DFT results

RbGeO (space group I4/mmm, no. 139) by vdW-DF2 -> near-Fermi-level density of states (DOS, window half-width ≈ 0.2 eV) 0.193 states/eV per atom
CsRbNbCl$_4$Br$_2$ (space group I$\bar{4}$m2, no. 119), [001] axis strained by +3%, remaining dimensions unchanged by DFT-LDA -> near-Fermi-level density of states (DOS, window half-width ≈ 0.2 eV) 1.204 states/eV per atom
Co2GaGe (space group Fm-3m), +2.25% uniaxial strain along [111], other dimensions held by DFT-LDA -> near-Fermi-level density of states (DOS, window half-width ≈ 0.2 eV) 0.650 states/eV per atom, average Fermi velocity 3.024 10⁵ m/s, spin polarisation near the Fermi level 0.58 %, largest single-site spin moment (m$_{max}$) 0.453 Bohr magnetons
BaNiGe$_2$ (space group R$\bar{3}$m, no. 166) by GGA-PBEsol -> near-Fermi-level density of states (DOS, window half-width ≈ 0.2 eV) 0.437 states/eV per atom, average Fermi velocity 5.202 10⁵ m/s
C15 NbCr2 (space group Fd-3m), -1% uniaxial strain along [110] by r²SCAN -> near-Fermi-level density of states (DOS, window half-width ≈ 0.2 eV) 1.009 states/eV per atom, E$_{strained}$ − E$_{unstrained}$ 0.711 meV per atom, axial stress under uniaxial loading (tensile positive) -1.687 GPa
TaTiRu$_3$Co$_3$ (space group P$\bar{4}$m2, no. 115) by rVV10 -> near-Fermi-level density of states (DOS, window half-width ≈ 0.2 eV) 1.218 states/eV per atom
Al$_5$N$_3$PAs (space group Imm2, no. 44), (010) in-plane biaxial strain of +1%, no out-of-plane cell relaxation by GGA-PBEsol -> near-Fermi-level density of states (DOS, window half-width ≈ 0.2 eV) 0.051 states/eV per atom
ScPd2 (space group Fd-3m) by GGA-PBEsol (remark: doubtful: two programs disagree under PBEsol) -> near-Fermi-level density of states (DOS, window half-width ≈ 0.2 eV) 0.713 states/eV per atom
LaNiSb (space group P63/mmc), +2.4% biaxial strain in the (10-10) plane by WC -> near-Fermi-level density of states (DOS, window half-width ≈ 0.2 eV) 0.579 states/eV per atom
RbBiV$_2$O$_6$ (space group I$\bar{4}$2m, no. 121) by rSCAN -> near-Fermi-level density of states (DOS, window half-width ≈ 0.2 eV) 0.318 states/eV per atom, spin polarisation near the Fermi level 99.99 %, largest single-site spin moment (m$_{max}$) 1.077 Bohr magnetons
Pt$_2$S$_3$ (space group R$\bar{3}$m, no. 166), at p = 1.5 GPa by MVS -> near-Fermi-level density of states (DOS, window half-width ≈ 0.2 eV) 0.200 states/eV per atom
Mn$_2$PdIn (space group F$\bar{4}$3m, no. 216) by MS-PBEl -> near-Fermi-level density of states (DOS, window half-width ≈ 0.2 eV) 0.456 states/eV per atom, average Fermi velocity 4.936 10⁵ m/s, spin polarisation near the Fermi level -5.46 %, largest single-site spin moment (m$_{max}$) 3.936 Bohr magnetons
Sc4ZrAg5 (space group P4/mmm) by HSE12s -> near-Fermi-level density of states (DOS, window half-width ≈ 0.2 eV) 0.721 states/eV per atom
Ir5Ni2 (space group I4/mmm), at 2 GPa by optPBE-vdW -> near-Fermi-level density of states (DOS, window half-width ≈ 0.2 eV) 1.139 states/eV per atom
Pt2TaTe6 (space group C2/m) by LDA (VWN) -> near-Fermi-level density of states (DOS, window half-width ≈ 0.2 eV) 0.644 states/eV per atom
BaMoF6 (space group R-3), +3.38% shear strain between [11-20] and [0001] by r²SCAN (remark: doubtful: the average over energy may be far from the value at the Fermi level itself, and can even change the other way) -> near-Fermi-level density of states (DOS, window half-width ≈ 0.2 eV) 0.999 states/eV per atom